Calculated properties

Crystal; System; Functional; Remark; Result
Si0.5Ge0.5(100)-(2×1), with one H on each dimer atom; Cl atom (bonded to Ge of the surface) of reacted SOCl2 (split into ClOS (on Si) and Cl (on Ge)), coverage 0.82 per nm²; PBEsol ΔSCF on r2SCAN+rVV10 geometries; "its lab check passed, but had no case like this; one random arrangement of the alloy; other products may be lower"; E_B(Cl 2p3/2) (adsorbate-free surface E_vac = 0, calibrated to one experimental line) 203.33 eV
bare NiSi(010), in the setting Pnma, whose b is the shortest axis; Cl atom (bonded to Zr, and to Ni of the surface) of intact adsorbed ZrCl4, coverage 0.89 per nm²; PBEsol ΔSCF on r2SCAN+rVV10 geometries; "its lab check passed, but had no case like this; the thin slab distorts; the surface is metastable, as it has a lower form; a bond of the surface opens"; binding energy E_b of the chlorine 2p3/2 level with respect to the Fermi energy after calibration to one experimental line 198.62 eV